Calculated properties

ωB97M-V/SMD//B3LYP-D4 with no outer waters gives the aqueous equilibrium [Ag(C3H4N2)(H2O)2]⁺ + C3H4N2 ⇌ [Ag(C3H4N2)2]⁺ + 2 H2O (ligand, in any protonation state: imidazole) (remark: this method missed its lab check; the method's mean absolute error on like measurements is 9.3 log units) a log₁₀ K_bind (25 °C) of 6.4 and a ΔG°_rxn(25 °C) of -36.3 kJ mol⁻¹.

ωB97M-V/C-PCM//B3LYP-D4 gives the aqueous SnF3-OSn(OH)3 + F⁻ reaction (Sn–O cleavage, SnO2 cluster model) (3 further explicit waters, etchant at 1 mol/L, a path on which the metal first binds the new group) (remark: this method missed its lab check; rough, as its top isn't a saddle; the metal has fewer neighbors than in many solids, so may react far more easily than its film; the metal may hold too few waters; ωB97M-V's barriers on metals are below measured ones; forms with a further bridge, which can be much lower, were left out) a ΔG‡ at 25 °C (maximum rise in G from the reactants or any prior minimum) of 88.6 kJ mol⁻¹ and a log10(k_Eyring/s⁻¹) per bond at 25 °C with 1 mol/L etchant of -2.7.

r2SCAN molecular dynamics gives the selenium recoil atom in tungsten selenide (WSe2) (2H polytype, bonded to 3 W, 150-atom cell at 0 K, at r2SCAN+rVV10's lattice, kicked along [-1 0.04 0.96 0.42], 4° from pointing at a bonded neighbour, on a line that passes 0.2 Å from the W atom 2.5 Å ahead) (remark: not checked against measurements; from the kinematics of one head-on collision with a free atom) a minimum incident Xe ion energy to transfer the threshold displacement energy (any surviving defect) of 36.5 eV and an electron beam energy threshold for any lasting displacement damage of 721 keV.

rev-vdW-DF2//r2SCAN+rVV10 gives EtSH adsorbed on GaAs(110), with one OH on each top Ga and one H on each top As (coverage 0.74 per nm², intact) (remark: not checked against measurements; the surface is metastable, as it has a lower form; at best metastable, as a reacted form is lower in r2SCAN+rVV10) an E_ads (negative for stable adsorption) of -0.53 eV.

r2SCAN molecular dynamics predicts that the recoil ejection of H2O from the surface of non-crystalline SiO2 with OH, rearranged, then with added HF at an areal density of 4.1 nm⁻² (kick along the outward normal to the group H2O as a whole, which has no covalent bonds to the surface and whose H is outermost, 1.45 nm² cell at 0 K, one trajectory after a recoil of 1.048 eV) (remark: may be off, as the trajectory didn't conserve energy well; a learned potential made the glass) has a magnetisation integrated within the H2O group's atomic spheres at t = 16.3 fs of 0.00 Bohr magnetons, a magnetisation integrated within the H2O group's atomic spheres at t = 32.8 fs of 0.00 Bohr magnetons, a magnetisation integrated within the H2O group's atomic spheres at t = 50.8 fs of 0.00 Bohr magnetons, a magnetisation integrated within the H2O group's atomic spheres at t = 70.3 fs of 0.00 Bohr magnetons, a magnetisation integrated within the H2O group's atomic spheres at t = 92.8 fs of 0.00 Bohr magnetons and a magnetisation integrated within the H2O group's atomic spheres at t = 118.3 fs of 0.00 Bohr magnetons.

rev-vdW-DF2//r2SCAN+rVV10 predicts that the reaction Hf(CH3)2* + 2 F* → Hf vacancy + HfF2(CH3)2(g) at a top Hf atom (originally bonded to 6 F) on (-111) HfF4 (1.78 nm² cell) (remark: not checked against measurements) has an energy to desorb the etch product of 2.13 eV.

r2SCAN+rVV10 gives an Al atom (in CH3Al; bonded to C, and to 3 N of the surface) of reacted AlMe3 (split into CH3Al (on N) and 2 × CH3 (on Si)) on pristine β-Si3N4(10-10) (coverage 0.76 per nm²) (remark: other products may be lower) an interatomic distance between bonded Al and C atoms of 1.93 angstrom, a shortest Al–N bond length to the surface of 1.84 angstrom, a longest adsorbate–surface Al–N bond of 2.20 angstrom and a height h above the top non-H atom of the adsorbate-free slab of 1.1 angstrom.

r2SCAN+rVV10//rev-vdW-DF2 predicts that the reaction Hf(HN(CH3)2)(N(CH3)2)Cp(NH)* → Hf(N(CH3)2)Cp(NH)* + HN(CH3)2* on Hf/N-terminated HfN(100) (remark: this method puts whole depositions too far uphill) has a reaction energy relative to isolated adsorbed species, without coadsorbate interactions of -1.07 eV.

PBE0-D3(BJ)/SMD//B3LYP-D4 predicts that the Si–Si bond-breaking reaction between water and Si(OH)3-Si(SiH3)(GeH3)2 (a cluster representing SiGe) under aqueous conditions (3 further explicit waters, in pure water, associative path) (remark: this method missed its lab check) has a ΔG‡ at 25 °C (maximum rise in G from the reactants or any prior minimum) of 78.0 kJ mol⁻¹ and a decadic logarithm of the Eyring–Polanyi rate per bond in s⁻¹ at 25 °C in neat water of -0.9.

HSE06 predicts that monoclinic (P21/c) Hf0.25Zr0.75O2 with Mg on 6.25% of the cation sites and compensating vacancies on 3.12% of the O sites (stress-free, one quasi-random Zr23Hf7Mg2O62 cell) (remark: not checked against measurements) has a mean optical dielectric constant of 4.33.

r2SCAN gives the Y–F complex (Y_Zr–F_O) in hafnium zirconium oxide (HfZrO4) (space group Pc) (polar orthorhombic phase, Hf and Zr in alternate (001) planes, charge 0, on the O site with 2 Zr at 2.04 to 2.16 Å and 1 Hf at 2.13 Å) (remark: such values missed their lab check) an initial-state chemical shift of the oxygen 1s binding energy for one atom 4.8 Å from the centre of the defect, referenced to the perfect lattice of 0.17 eV and an initial-state chemical shift of the oxygen 1s binding energy for one atom 4.9 Å from the centre of the defect, referenced to the perfect lattice of 0.21 eV.

rev-vdW-DF2 predicts that OH on Rh(211) in the presence of preadsorbed Cp (1.7 × 10¹⁴ cm⁻²) (1.78 nm² cell) (remark: this method missed its lab check on clean surfaces; the search may have missed a lower arrangement of the layer) has a reaction energy of formation from gaseous H2O and gaseous H2 of -0.54 eV.